{"formula": "orthorhombic Cu4Tm3Ge4(121) slab", "sg": "Immm, orthorhombic", "xc": "RPBE", "adsorption energy of intact NH3 (RPBE) [eV]": -0.89}